DFT results

amorphous indium gallium oxide with an atomic In:Ga ratio of 3:1, O atom (bonded to 3 In; 2.04 Å from the defect) at interstitial H (charge -1; as a hydroxyl; nearest metals In at 2.6 Å, In at 2.7 Å, In at 2.8 Å, In at 2.9 Å and In at 3.1 Å) / HSE06 on r²SCAN geometries (remark: such values missed their lab check; a learned potential made the glass; it may ionize in a larger cell; metals trap two of the electrons, and in HSE06 such forms are almost never as stable as charge +1) / ¹⁷O quadrupole coupling constant (C_Q) 4.04 MHz
Ni2Si [Pnma], F migration by the interstitial mechanism, at the highest saddle for diffusion in three dimensions, F next to 2 Si and 4 Ni / r²SCAN / closest F-Si contact 1.85 Å / closest F-Ni contact 2.00 Å / distance from F to the nearest ideal Si lattice site 1.50 Å / fluorine hopping distance 1.06 Å
gas-phase silylation MoHCp(CO)3 + SiH4 → Mo(SiH3)Cp(CO)3 + H2 / transition-state theory with Eckart tunneling on PW6B95-D3(BJ)//ωB97X-D3(BJ) (remark: not checked against measurements; part of the path wasn't followed, so the barrier may be higher) / log₁₀ of the rate coefficient in cm³ molecule⁻¹ s⁻¹ at 100 °C in the high-pressure limit -38.7 / log₁₀ of the rate coefficient in cm³ molecule⁻¹ s⁻¹ at 200 °C in the high-pressure limit -33.2 / log₁₀ of the rate coefficient in cm³ molecule⁻¹ s⁻¹ at 300 °C in the high-pressure limit -29.6 / log₁₀ of the rate coefficient in cm³ molecule⁻¹ s⁻¹ at 400 °C in the high-pressure limit -27.0
a-Al2O3 (7.2 OH/nm²), reaction Mo(MeCp)(CO)2(NO) → Mo(MeCp)(CO)(NO)* + CO (Mo(MeCp)(CO)2(NO) = dicarbonyl(methylcyclopentadienyl)(nitrosyl)molybdenum) at a full inhibitor layer of (dimethylamino)trimethylsilane (bound by SiMe3(NMe2) + H* → SiC3H9* + C2H7N; 2.7 per nm²), 1.11 nm² cell, gas at 10 Pa / transition-state theory on HSE06-D3(BJ)//r²SCAN+rVV10 (remark: not checked against measurements; an unconfirmed saddle; one patch of a glass that a learned potential made; the slab has a lower form; with estimated vibrations) / log10 of the net rate per site in s⁻¹ at 150 °C, ignoring competing reactions -26.5 / log10 of the net rate per site in s⁻¹ at 250 °C, ignoring competing reactions -21.9 / log10 of the net rate per site in s⁻¹ at 350 °C, ignoring competing reactions -18.8
a-SiO2 (4.1 OH/nm²), H2 adsorbed on a full inhibitor layer of pivalic acid (bound by tBuCOOH + OH* → C5H9O2* + H2O; 2.8 per nm²), 1.45 nm² cell / ωB97M-V//r²SCAN+rVV10 (remark: r2SCAN+rVV10 missed its lab check on layers' densities and losses; one patch of a glass that a learned potential made; the slab has a lower form) / molecular adsorption energy (negative if bound) -0.13 eV
gas-phase dissociation ZnMePh⁺ → ZnMe⁺ + Ph / ωB97M-V//ωB97X-D3(BJ) (remark: not checked against measurements) / dissociation energy D_0 2.22 eV
otherwise H-covered Si(001)-(2×1) with SB steps (rebonded), reaction SiH2(g) → SiH2* (addition to dangling bonds; the Si atom bridges the two sites) at two neighbouring rebonded atoms at a step's foot (bare Si and bare Si), 4.73 nm² cell / rev-vdW-DF2//r²SCAN+rVV10 (remark: not checked against measurements; a structure isn't fully relaxed) / E(product) − E(separated reactants) -3.91 eV
intermediate in the aqueous cleavage of the Si-C bond of SiF3-CH3 (a cluster model of a low-k organosilicate) by acid hydrolysis with H3O⁺, 4 further explicit waters, etchant at 1 mol/L, associative path; at this point: adduct / B3LYP-D4/C-PCM / length of the Si–C bond to the leaving group 1.860 Å / Si-O bond length (entering group) 1.701 Å / angle subtended at the central atom by the added group and the leaving group 122 degrees